Within PET-OMat-S (machine-learned potential), Mn4Pt5 [I4/mmm] (remark: not the ground state) is found to have a lowest optical-branch frequency at the BZ center (negative for an imaginary mode) of 48.99 cm-1.
BaCdBiCl [P4/nmm] was studied in SevenNet-l3i5 (machine-learned potential), where its lowest optical-branch frequency at the BZ center (negative for an imaginary mode) equals 23.86 cm-1.
Within PET-OMat-S (machine-learned potential), MnCo4Al2Ga [Pmmm] is found to have a lowest optical-branch frequency at the BZ center (negative for an imaginary mode) of 97.83 cm-1.
Ir2Co3 [I4/mmm] was studied in PET-OMat-S (machine-learned potential), where its lowest optical-branch frequency at the BZ center (negative for an imaginary mode) equals 114.7 cm-1.
RuTi3Al4 [P4/mmm] was studied in MACE-MPA-0 (machine-learned potential), where its lowest optical-branch frequency at the BZ center (negative for an imaginary mode) equals 86.39 cm-1.
Within SevenNet-0+D3(BJ) (machine-learned potential), lithium metastannate [Cmc2_1] is found to have a lowest optical-branch frequency at the BZ center (negative for an imaginary mode) of 94.59 cm-1.
WRuCoAl [Pmmm] was studied in DFT-PBEsol, where its lowest optical-branch frequency at the BZ center (negative for an imaginary mode) equals 109.5 cm-1.
Within DFT-PBEsol, Mg2PbCl6 [P-31m] is found to have a lowest optical-branch frequency at the BZ center (negative for an imaginary mode) of 46.70 cm-1.